crystal  symmetry  functional  remark  result
Cu7Ag  #139  r2SCAN meta-GGA  -  450 nm reflectance 58 %; 550 nm reflectance 67 %; 633 nm reflectance 73 %; 650 nm reflectance 75 %
YMgInS4  Imma  r2SCAN meta-GGA  -  volume 23.4 Å³ per atom
BaU2N4  Fd-3m  r2SCAN meta-GGA  -  first-neighbor distance r(U–N) 2.28 Å; first-neighbor distance r(Ba–N) 2.65 Å
RaGaSnH  P3m1  r2SCAN + SOC  -  valence-band spin splitting Δv 0.00 meV; spin splitting of the conduction band 0.00 meV; SOC-induced spin-splitting parameter α (conduction band) 0.28 eV Å
Ag4ZnAl7  P-3m1  r2SCAN meta-GGA  -  shear modulus 38.0 GPa; Young's modulus 101 GPa; Poisson coefficient 0.33; mass per unit volume 5.84 g/cc; bulk modulus 96.3 GPa; universal elastic anisotropy (AU) 0.53
Y3Ga12Al  #123  r2SCAN meta-GGA  -  average Bader volume per Y atom 15.5 Å3; average Bader volume per Ga atom 20.1 Å3; average Bader volume per Al atom 12.8 Å3
C18H30F2O2P2  #2  r2SCAN+rVV10  -  Vzz at the P nucleus -12.3 ×10²¹ V/m²; EFG asymmetry parameter η at the P site 0.42; Vzz at the O nucleus 15.6 ×10²¹ V/m²; EFG asymmetry parameter η at the O site 0.76; absolute value of eQV_zz/h at the oxygen nucleus 9.65 MHz; highest NQR transition frequency for O 2.66 MHz
InVBr3  Pnma  r2SCAN+U+rVV10  -  occupation n_5s per In atom 1.9; centroid of the occupied In 5s PDOS (E_VBM = 0) -2.94 eV; occupation n_5p per In atom 0.9; occupation n_3d per V atom 3.7; centroid of the occupied V 3d PDOS (E_VBM = 0) -1.20 eV; occupation n_4p per Br atom 5.4
C4H5NO2S2  #19  r2SCAN+rVV10  -  occupation n_2p per C atom 2.4; centroid of the occupied C 2p PDOS (E_VBM = 0) -6.28 eV; occupation n_1s per H atom 0.6; centroid of the occupied H 1s PDOS (E_VBM = 0) -7.16 eV; occupation n_2p per O atom 4.6; centroid of the occupied O 2p PDOS (E_VBM = 0) -4.98 eV
TaV6W5  Immm  r2SCAN meta-GGA  -  shear modulus 51.4 GPa; Young's modulus 144 GPa; Poisson coefficient 0.40; mass per unit volume 13.3 g/cc; bulk modulus 247 GPa; universal elastic anisotropy (AU) 0.94
SrY(BO3)2  #148  r2SCAN meta-GGA  -  computed band gap in the semiconducting spin channel 6.14 eV
Mg3Ir2In2  #166  r2SCAN meta-GGA  -  average Bader charge of Mg 1.57 e; average Bader charge of Ir -2.47 e; average Bader charge of In 0.11 e
PbP7  P21/c  r2SCAN meta-GGA  -  mh* (∥ b) 0.24 m₀; hole effective mass at 14° from the a axis 0.74 m₀; hole effective mass at 14° from the c* axis 2.7 m₀
Y8GeSb3Te4  #166  r2SCAN+rVV10  metallic, and in good metals electrons carry most of the heat  Pugh ratio (K/G) 1.63; longitudinal sound velocity 4.49 km/s; vt 2.61 km/s; mean acoustic wave velocity 2.90 km/s; ΘD 281 K; κph,min 0.57 W m⁻¹ K⁻¹
YZrGa  #139  r2SCAN meta-GGA  -  first-neighbor distance r(Zr–Ga) 2.94 Å; first-neighbor distance r(Y–Ga) 3.09 Å
ordered Rb0.5Li0.5Te0.5S1.5  #63  r2SCAN+rVV10  -  electron density-of-states effective mass 1.3 m₀; Nc at 300 K 3.8e+19 cm^-3; gap to the next-higher conduction band 2.33 eV; mh* 0.24 m₀; density-of-states mass md* for holes 0.53 m₀; NV (300 K) 9.6e+18 cm^-3